Relaxed structures from a DFT study of these cases:
- H2O adsorbed on a full inhibitor layer of ethanol (bound by EtOH → C2H5O* + ½ H2; 5.4 per nm²) on bare Co(0001)
- the reaction C2H5O* + H2O → EtOH + OH* at a full inhibitor layer of ethanol (bound by EtOH → C2H5O* + ½ H2; 5.4 per nm²) on bare Co(0001)

They can include metastable forms and reference structures, such as a clean host or a free molecule. Learned potentials proposed many of the starting structures, and made any amorphous part.

A slab (C16Co112H42O9, net moment 202.5 μB), relaxed in r2SCAN+rVV10 with the first 56 atoms held:
179
Lattice="13.0347 0 0 -6.5174 11.2884 0 0 0 27.5" pbc="T T F"
Co 3.724 0.537 6
Co 10.242 0.537 6
Co -0.466 1.344 6
Co 6.052 1.344 6
Co 1.862 2.15 6
Co 8.38 2.15 6
Co 4.19 2.957 6
Co 10.707 2.957 6
Co 0 3.763 6
Co 6.517 3.763 6
Co 2.328 4.569 6
Co 8.845 4.569 6
Co -1.862 5.375 6
Co 4.655 5.375 6
Co 0.465 6.182 6
Co 6.983 6.182 6
Co -3.724 6.988 6
Co 2.793 6.988 6
Co -1.397 7.794 6
Co 5.121 7.794 6
Co 0.931 8.601 6
Co 7.448 8.601 6
Co -3.259 9.407 6
Co 3.259 9.407 6
Co -0.931 10.213 6
Co 5.586 10.213 6
Co -5.121 11.02 6
Co 1.397 11.02 6
Co 5.121 0.269 8.001
Co 11.638 0.269 8.001
Co 0.931 1.075 8.001
Co 7.448 1.075 8.001
Co 3.259 1.881 8.001
Co 9.776 1.881 8.001
Co -0.931 2.688 8.001
Co 5.586 2.688 8.001
Co 1.397 3.494 8.001
Co 7.914 3.494 8.001
Co 3.724 4.3 8.001
Co 10.242 4.3 8.001
Co -0.465 5.107 8.001
Co 6.052 5.107 8.001
Co 1.862 5.913 8.001
Co 8.38 5.913 8.001
Co -2.328 6.719 8.001
Co 4.19 6.719 8.001
Co 0 7.526 8.001
Co 6.517 7.526 8.001
Co -4.19 8.332 8.001
Co 2.328 8.332 8.001
Co -1.862 9.138 8.001
Co 4.655 9.138 8.001
Co 0.466 9.945 8.001
Co 6.983 9.945 8.001
Co -3.724 10.751 8.001
Co 2.793 10.751 8.001
Co 3.703 0.561 10.036
Co 10.251 0.551 10.039
Co 6.068 1.345 10.044
Co -0.447 1.352 10.026
Co 10.71 2.965 10.041
Co 0.026 3.794 10.032
Co 4.668 5.389 10.044
Co 0.452 6.208 10.025
Co 6.992 6.186 10.044
Co -3.707 6.987 10.035
Co 2.815 7.005 10.044
Co 7.452 8.612 10.049
Co 5.605 10.215 10.029
Co 1.41 11.033 10.038
Co 8.393 2.143 10.114
Co 1.859 2.162 10.101
Co 4.206 2.96 10.075
Co 6.537 3.782 10.076
Co 2.352 4.574 10.06
Co 8.849 4.565 10.055
Co -1.853 5.38 10.057
Co -1.393 7.804 10.1
Co 5.142 7.79 10.099
Co 0.96 8.606 10.07
Co -3.225 9.449 10.054
Co 3.283 9.435 10.08
Co -0.911 10.209 10.066
Co -5.108 11.041 10.116
Co 11.672 0.241 11.948
Co 5.038 0.278 11.909
Co -0.889 2.732 11.887
Co 1.821 5.944 11.9
Co -4.121 8.33 11.894
Co 0.873 1.137 12.027
Co 9.835 1.938 12.044
Co 5.626 2.693 11.994
Co 10.212 4.271 12.023
Co -0.421 5.13 12.037
Co 5.983 5.106 12.029
Co 8.378 5.891 11.976
Co -2.366 6.749 12.019
Co 0.058 7.559 12.036
Co 6.566 7.559 12.029
Co 2.392 8.361 12.027
Co 4.714 9.129 12.025
Co 7.01 9.916 12.044
Co 2.735 10.772 12.019
Co 7.388 1.051 12.06
Co 3.278 1.894 12.056
Co 7.941 3.46 12.059
Co 1.409 3.565 12.057
Co 3.743 4.311 12.066
Co 4.138 6.703 12.051
Co -1.828 9.138 12.097
Co 0.487 9.969 12.054
Co -3.721 10.717 12.118
O 10.322 0.518 13.385
O -1.867 5.396 13.385
O 7.008 6.135 13.42
O 3.77 8.122 13.443
O 6.933 2.434 13.473
O 2.783 3.226 13.453
O -0.398 8.851 13.47
O -4.944 10.19 13.734
H 1.122 0.205 14.179
O 0.814 1.187 14.158
H -0.133 1.155 14.336
H -4.027 8.526 14.528
H 4.918 1.087 14.612
H 7.244 8.552 14.638
H 7.876 4.817 14.72
C 7.482 5.84 14.73
C -4.892 9.174 14.726
C 10.578 0.414 14.774
C 6.491 2.533 14.821
C -1.841 5.394 14.804
H -1.303 3.334 14.915
C 2.846 3.262 14.879
H 5.822 3.396 14.894
H 1.367 4.814 14.94
H 1.973 6.857 14.901
C 3.622 8.205 14.851
C -0.205 8.836 14.881
H 9.993 3.625 15.033
H 8.322 6.507 14.951
H 4.608 10.768 14.954
H 11.222 1.251 15.08
H -0.871 5.788 15.131
H 3.534 6.081 15.131
H 3.025 9.094 15.081
H 0.57 9.571 15.125
H 6.452 0.416 15.174
H 2.957 2.235 15.24
H 3.747 3.824 15.156
H -2.621 6.075 15.166
H 0.175 7.851 15.169
H -1.938 10.053 15.207
H 2.091 10.996 15.227
C 5.784 1.273 15.257
C -2.06 3.999 15.338
H 4.616 8.344 15.294
H 8.825 1.443 15.439
H 0.772 3.217 15.405
C 2.948 6.966 15.379
H 7.357 2.736 15.464
C 1.614 3.899 15.479
H 5.529 5.396 15.515
H -2.201 8.328 15.487
C 9.302 0.474 15.575
C -1.488 9.144 15.61
C 6.405 5.99 15.778
H 6.093 7.03 15.88
C -4.815 9.781 16.112
H -3.961 10.455 16.198
H 5.439 1.359 16.291
H -5.722 10.352 16.333
H -1.983 3.977 16.428
H 1.786 4.144 16.531
H 2.811 7.016 16.463
H 9.502 0.323 16.639
H 6.778 5.647 16.747
H -1.3 9.284 16.678
H -4.715 8.996 16.867

A slab (C16Co112H42O9, net moment 202.5 μB), relaxed in r2SCAN+rVV10 with the first 56 atoms held:
179
Lattice="13.0347 0 0 -6.5174 11.2884 0 0 0 27.5" pbc="T T F"
Co 3.724 0.537 6
Co 10.242 0.537 6
Co -0.466 1.344 6
Co 6.052 1.344 6
Co 1.862 2.15 6
Co 8.38 2.15 6
Co 4.19 2.957 6
Co 10.707 2.957 6
Co 0 3.763 6
Co 6.517 3.763 6
Co 2.328 4.569 6
Co 8.845 4.569 6
Co -1.862 5.375 6
Co 4.655 5.375 6
Co 0.465 6.182 6
Co 6.983 6.182 6
Co -3.724 6.988 6
Co 2.793 6.988 6
Co -1.397 7.794 6
Co 5.121 7.794 6
Co 0.931 8.601 6
Co 7.448 8.601 6
Co -3.259 9.407 6
Co 3.259 9.407 6
Co -0.931 10.213 6
Co 5.586 10.213 6
Co -5.121 11.02 6
Co 1.397 11.02 6
Co 5.121 0.269 8.001
Co 11.638 0.269 8.001
Co 0.931 1.075 8.001
Co 7.448 1.075 8.001
Co 3.259 1.881 8.001
Co 9.776 1.881 8.001
Co -0.931 2.688 8.001
Co 5.586 2.688 8.001
Co 1.397 3.494 8.001
Co 7.914 3.494 8.001
Co 3.724 4.3 8.001
Co 10.242 4.3 8.001
Co -0.465 5.107 8.001
Co 6.052 5.107 8.001
Co 1.862 5.913 8.001
Co 8.38 5.913 8.001
Co -2.328 6.719 8.001
Co 4.19 6.719 8.001
Co 0 7.526 8.001
Co 6.517 7.526 8.001
Co -4.19 8.332 8.001
Co 2.328 8.332 8.001
Co -1.862 9.138 8.001
Co 4.655 9.138 8.001
Co 0.466 9.945 8.001
Co 6.983 9.945 8.001
Co -3.724 10.751 8.001
Co 2.793 10.751 8.001
Co 3.706 0.557 10.032
Co 10.247 0.551 10.041
Co -0.461 1.355 10.017
Co 6.064 1.351 10.046
Co 10.709 2.971 10.046
Co 0.025 3.796 10.036
Co 8.85 4.573 10.047
Co 4.669 5.389 10.045
Co 0.454 6.211 10.028
Co 6.993 6.189 10.043
Co -3.705 6.991 10.039
Co 2.818 7.005 10.047
Co 5.607 10.212 10.05
Co 1.413 11.033 10.037
Co 8.397 2.149 10.1
Co 1.864 2.162 10.079
Co 4.211 2.958 10.078
Co 6.534 3.78 10.084
Co 2.355 4.58 10.05
Co -1.851 5.386 10.061
Co -1.393 7.808 10.104
Co 5.142 7.79 10.11
Co 0.962 8.609 10.067
Co 7.457 8.614 10.057
Co -3.225 9.45 10.057
Co 3.288 9.438 10.082
Co -0.91 10.21 10.065
Co -5.108 11.034 10.106
Co 5.047 0.279 11.906
Co -0.897 2.731 11.894
Co 1.822 5.944 11.904
Co -4.117 8.336 11.903
Co 11.653 0.239 11.952
Co 0.848 1.143 11.964
Co 7.397 1.059 12.028
Co 3.281 1.887 12.041
Co 5.627 2.695 12.032
Co 7.957 3.469 12.037
Co 1.421 3.578 12.014
Co 10.218 4.28 12.02
Co -0.416 5.136 12.036
Co 5.975 5.105 12.025
Co 8.385 5.894 11.976
Co -2.363 6.752 12.035
Co 0.056 7.569 12.031
Co 6.568 7.575 12.042
Co 2.4 8.354 12.016
Co 4.705 9.118 12.049
Co 0.494 9.975 12.048
Co 2.74 10.766 12.03
Co 9.841 1.94 12.051
Co 3.719 4.283 12.058
Co 4.136 6.685 12.058
Co -1.833 9.144 12.11
Co 7.01 9.918 12.074
Co -3.72 10.742 12.116
O 10.274 0.523 13.405
O 7.003 2.434 13.442
O -1.855 5.378 13.386
O 7.012 6.139 13.393
O 3.746 8.083 13.472
O -0.382 8.867 13.471
O 2.784 3.102 13.561
O -4.925 10.398 13.728
O 0.676 1.386 14.041
H 1.083 0.454 14.142
H 1.407 2.024 14.115
H -4.243 8.581 14.432
C 10.82 0.254 14.703
H 4.461 3.286 14.716
C 7.383 5.891 14.744
H 1.962 6.61 14.707
H 4.719 10.532 14.667
H 6.809 0.197 14.835
C 3.375 3.302 14.847
H 7.93 4.94 14.774
C -1.83 5.301 14.806
C 3.38 8.223 14.839
C -4.677 9.521 14.811
H 11.65 0.944 14.872
H 5.27 1.045 14.901
C 6.988 2.327 14.857
H 10.468 3.287 14.889
H -0.804 3.407 14.883
C -0.173 8.732 14.874
H 6.35 8.8 14.909
H 2.687 9.066 14.915
H 8.076 6.679 15.06
H 0.182 7.717 15.07
H 8.024 2.351 15.206
H 3.09 4.297 15.198
H -2.749 5.763 15.187
H -0.978 5.891 15.164
H 0.623 9.423 15.171
C 6.296 1.053 15.276
H 6.477 3.202 15.271
C -1.719 3.866 15.267
H 5.465 5.101 15.28
H 3.508 6.172 15.438
C 2.758 6.957 15.374
H -2.209 8.292 15.373
H 4.274 8.481 15.42
H -1.8 10.013 15.41
H 3.141 1.249 15.49
H -3.928 9.981 15.465
C 6.174 5.844 15.647
C -1.435 9.012 15.643
C 7.085 9.254 15.58
H 2.365 11.119 15.557
H 5.671 6.809 15.671
C 9.8 0.364 15.812
C 2.965 2.259 15.87
H 9.549 1.403 16.025
H 6.669 10.188 15.968
H 1.913 2.348 16.148
H 6.282 0.947 16.364
H -1.709 3.813 16.36
H 2.34 7.125 16.371
H 7.268 8.58 16.421
H 6.469 5.579 16.666
H -1.25 8.945 16.719
H 3.693 11.213 16.725
H 3.566 2.39 16.774

A slab (C16Co112H40O8, net moment 202.7 μB), relaxed in r2SCAN+rVV10 with the first 56 atoms held:
176
Lattice="13.0347 0 0 -6.5174 11.2884 0 0 0 27.5" pbc="T T F"
Co 3.724 0.537 6
Co 10.242 0.537 6
Co -0.466 1.344 6
Co 6.052 1.344 6
Co 1.862 2.15 6
Co 8.38 2.15 6
Co 4.19 2.957 6
Co 10.707 2.957 6
Co 0 3.763 6
Co 6.517 3.763 6
Co 2.328 4.569 6
Co 8.845 4.569 6
Co -1.862 5.375 6
Co 4.655 5.375 6
Co 0.465 6.182 6
Co 6.983 6.182 6
Co -3.724 6.988 6
Co 2.793 6.988 6
Co -1.397 7.794 6
Co 5.121 7.794 6
Co 0.931 8.601 6
Co 7.448 8.601 6
Co -3.259 9.407 6
Co 3.259 9.407 6
Co -0.931 10.213 6
Co 5.586 10.213 6
Co -5.121 11.02 6
Co 1.397 11.02 6
Co 5.121 0.269 8.001
Co 11.638 0.269 8.001
Co 0.931 1.075 8.001
Co 7.448 1.075 8.001
Co 3.259 1.881 8.001
Co 9.776 1.881 8.001
Co -0.931 2.688 8.001
Co 5.586 2.688 8.001
Co 1.397 3.494 8.001
Co 7.914 3.494 8.001
Co 3.724 4.3 8.001
Co 10.242 4.3 8.001
Co -0.465 5.107 8.001
Co 6.052 5.107 8.001
Co 1.862 5.913 8.001
Co 8.38 5.913 8.001
Co -2.328 6.719 8.001
Co 4.19 6.719 8.001
Co 0 7.526 8.001
Co 6.517 7.526 8.001
Co -4.19 8.332 8.001
Co 2.328 8.332 8.001
Co -1.862 9.138 8.001
Co 4.655 9.138 8.001
Co 0.466 9.945 8.001
Co 6.983 9.945 8.001
Co -3.724 10.751 8.001
Co 2.793 10.751 8.001
Co 10.256 0.55 10.04
Co 3.712 0.568 10.022
Co 6.074 1.354 10.042
Co 10.723 2.963 10.048
Co 0.027 3.789 10.042
Co 4.665 5.389 10.041
Co 0.453 6.207 10.028
Co 6.993 6.195 10.044
Co -3.706 6.986 10.037
Co 2.816 6.998 10.043
Co -3.23 9.433 10.036
Co 1.404 11.036 10.035
Co -0.445 1.341 10.051
Co 8.397 2.149 10.114
Co 1.86 2.157 10.109
Co 4.209 2.964 10.068
Co 6.542 3.793 10.073
Co 2.347 4.566 10.066
Co 8.854 4.567 10.053
Co -1.849 5.38 10.058
Co -1.393 7.805 10.102
Co 5.14 7.793 10.114
Co 0.953 8.608 10.067
Co 7.462 8.61 10.05
Co 3.285 9.434 10.072
Co -0.914 10.211 10.067
Co 5.595 10.213 10.062
Co -5.115 11.028 10.061
Co 5.072 0.286 11.902
Co -0.866 2.701 11.919
Co 1.815 5.931 11.903
Co -4.12 8.344 11.911
Co 11.652 0.25 11.991
Co 3.301 1.916 12.04
Co 9.826 1.948 12.033
Co 5.637 2.706 11.984
Co 10.22 4.269 12.017
Co -0.416 5.115 12.038
Co 5.982 5.123 12.023
Co 8.389 5.897 11.973
Co -2.366 6.751 12.023
Co 0.045 7.56 12.036
Co 6.576 7.587 12.047
Co 2.381 8.354 11.993
Co 6.976 9.906 12.032
Co -3.676 10.764 12.008
Co 2.713 10.765 12.004
Co 0.895 1.101 12.056
Co 7.388 1.067 12.068
Co 1.407 3.514 12.094
Co 7.943 3.477 12.062
Co 3.741 4.319 12.065
Co 4.137 6.709 12.058
Co 4.693 9.118 12.064
Co -1.855 9.153 12.106
Co 0.478 9.963 12.058
O 10.246 0.52 13.359
O -1.867 5.388 13.382
O 7.027 6.174 13.389
O -5.084 10.979 13.404
O 6.932 2.476 13.479
O 2.809 3.212 13.474
O 3.684 8.091 13.471
O -0.428 8.858 13.472
H 4.968 1.122 14.617
H 1.792 6.589 14.61
C 7.464 6.168 14.741
H -4.233 9.676 14.72
C -4.746 10.643 14.745
C 10.475 0.383 14.754
C 6.457 2.652 14.809
H 5.762 3.501 14.812
C -1.891 5.384 14.803
H 8.24 6.939 14.845
C 3.268 8.135 14.83
C 2.773 3.135 14.896
H 7.927 5.195 14.945
C -0.332 8.822 14.893
H 2.551 8.955 14.942
H 4.383 10.679 14.927
H 11.224 1.126 15.047
H 0.737 2.479 15
H -1.416 3.301 14.963
H 9.889 3.651 14.983
H 2.485 0.101 15.116
H 0.935 4.231 15.103
H 3.381 6.016 15.115
H -2.663 6.088 15.135
H 3.194 2.174 15.2
H -0.923 5.754 15.163
C 2.655 6.819 15.245
H 0.037 7.834 15.188
H -2.409 8.386 15.205
H 0.414 9.562 15.205
H 6.372 9.831 15.237
H 1.941 11.127 15.202
H 6.475 0.567 15.348
C 5.773 1.399 15.306
H 3.419 3.923 15.301
C -2.17 3.998 15.334
H -2.008 10.106 15.255
H 8.795 1.562 15.367
C 1.362 3.275 15.414
C 9.201 0.566 15.534
H 7.304 2.917 15.455
H 5.891 7.418 15.471
H 4.138 8.37 15.456
C -1.663 9.112 15.538
H 5.54 5.686 15.577
C -5.957 10.561 15.641
H 0.059 0.237 15.72
C 6.322 6.44 15.688
H 5.352 1.556 16.303
H 2.332 6.848 16.289
H -2.155 3.99 16.428
H 1.343 3.211 16.505
H 9.381 0.429 16.604
H -1.579 9.062 16.628
H -5.655 10.242 16.642
H 6.673 6.433 16.722

A slab (C14Co112H36O8, net moment 202.8 μB), relaxed in r2SCAN+rVV10 with the first 56 atoms held:
170
Lattice="13.0347 0 0 -6.5174 11.2884 0 0 0 27.5" pbc="T T F"
Co 3.724 0.537 6
Co 10.242 0.537 6
Co -0.466 1.344 6
Co 6.052 1.344 6
Co 1.862 2.15 6
Co 8.38 2.15 6
Co 4.19 2.957 6
Co 10.707 2.957 6
Co 0 3.763 6
Co 6.517 3.763 6
Co 2.328 4.569 6
Co 8.845 4.569 6
Co -1.862 5.375 6
Co 4.655 5.375 6
Co 0.465 6.182 6
Co 6.983 6.182 6
Co -3.724 6.988 6
Co 2.793 6.988 6
Co -1.397 7.794 6
Co 5.121 7.794 6
Co 0.931 8.601 6
Co 7.448 8.601 6
Co -3.259 9.407 6
Co 3.259 9.407 6
Co -0.931 10.213 6
Co 5.586 10.213 6
Co -5.121 11.02 6
Co 1.397 11.02 6
Co 5.121 0.269 8.001
Co 11.638 0.269 8.001
Co 0.931 1.075 8.001
Co 7.448 1.075 8.001
Co 3.259 1.881 8.001
Co 9.776 1.881 8.001
Co -0.931 2.688 8.001
Co 5.586 2.688 8.001
Co 1.397 3.494 8.001
Co 7.914 3.494 8.001
Co 3.724 4.3 8.001
Co 10.242 4.3 8.001
Co -0.465 5.107 8.001
Co 6.052 5.107 8.001
Co 1.862 5.913 8.001
Co 8.38 5.913 8.001
Co -2.328 6.719 8.001
Co 4.19 6.719 8.001
Co 0 7.526 8.001
Co 6.517 7.526 8.001
Co -4.19 8.332 8.001
Co 2.328 8.332 8.001
Co -1.862 9.138 8.001
Co 4.655 9.138 8.001
Co 0.466 9.945 8.001
Co 6.983 9.945 8.001
Co -3.724 10.751 8.001
Co 2.793 10.751 8.001
Co 3.722 0.574 10.015
Co 6.072 1.356 10.046
Co 8.853 4.565 10.048
Co 4.661 5.39 10.045
Co 0.449 6.207 10.027
Co 6.99 6.19 10.047
Co -3.708 6.982 10.045
Co 2.817 7.003 10.043
Co 7.462 8.589 10.027
Co -3.23 9.422 10.02
Co -5.119 11.027 10.015
Co 1.404 11.035 10.036
Co 10.27 0.549 10.077
Co -0.463 1.354 10.082
Co 8.397 2.147 10.109
Co 1.863 2.17 10.086
Co 4.206 2.966 10.071
Co 10.728 2.958 10.079
Co 0.011 3.771 10.058
Co 6.54 3.791 10.075
Co 2.349 4.578 10.059
Co -1.853 5.382 10.054
Co -1.393 7.804 10.108
Co 5.14 7.793 10.114
Co 0.951 8.611 10.071
Co 3.287 9.432 10.071
Co -0.917 10.216 10.07
Co 5.585 10.223 10.062
Co 5.059 0.293 11.913
Co 1.81 5.948 11.903
Co -4.134 8.369 11.926
Co 7.015 9.909 11.924
Co -3.706 10.752 11.937
Co 1.022 1.014 11.992
Co 9.793 1.935 12.042
Co -0.875 2.731 12.02
Co 5.625 2.716 11.987
Co 1.421 3.569 12.027
Co 10.215 4.268 12.014
Co -0.423 5.13 12.024
Co 5.976 5.129 12.029
Co 8.389 5.897 11.976
Co -2.377 6.754 12.027
Co 0.041 7.57 12.045
Co 6.577 7.589 12.047
Co 2.381 8.363 11.988
Co 2.712 10.77 11.999
Co 11.677 0.197 12.116
Co 7.373 1.067 12.066
Co 3.27 1.898 12.069
Co 7.941 3.479 12.057
Co 3.748 4.306 12.077
Co 4.134 6.708 12.064
Co 4.708 9.11 12.078
Co -1.864 9.157 12.093
Co 0.467 9.964 12.067
O 10.14 0.51 13.41
O -0.274 1.382 13.401
O -1.872 5.382 13.382
O 7.041 6.188 13.385
O 6.926 2.497 13.476
O 2.724 3.204 13.473
O 3.674 8.092 13.472
O -0.473 8.865 13.476
H -0.069 1.18 14.318
H 4.854 1.33 14.648
H 1.695 6.675 14.575
C 7.443 6.293 14.746
C 10.344 0.314 14.8
C 6.475 2.721 14.808
H 5.85 3.626 14.808
C -1.887 5.373 14.806
H 8.352 6.907 14.779
C 3.235 8.141 14.826
C 2.605 2.969 14.874
H 0.471 3.211 14.91
C -0.541 8.841 14.9
H 2.535 8.977 14.928
H 4.311 10.628 14.936
H 2.605 1.883 15.035
H -1.785 3.237 14.969
H 9.61 3.879 14.974
H -2.675 8.579 15.012
H 7.697 5.29 15.107
H 3.252 6.005 15.07
H -2.515 6.204 15.149
H -2.154 10.261 15.05
H 1.798 11.004 15.117
H 11.032 1.085 15.163
H -0.865 5.554 15.159
C 2.568 6.845 15.214
H -0.297 7.828 15.236
H 6.152 7.93 15.198
H 6.325 0.641 15.34
C 5.696 1.531 15.317
C 10.627 4.056 15.334
H 1.358 4.666 15.337
H 0.231 9.515 15.291
H 7.347 2.922 15.445
H 3.495 3.378 15.366
C 1.346 3.583 15.444
C -1.907 9.255 15.397
H 8.641 1.406 15.5
H 5.438 6.337 15.516
H 4.098 8.342 15.468
C 9.045 0.397 15.559
C 6.355 6.925 15.577
H 5.311 1.719 16.323
H 2.244 6.87 16.259
H 10.631 4.05 16.427
H 1.253 3.336 16.505
H -1.932 9.239 16.49
H 9.191 0.135 16.61
H 6.661 6.996 16.624
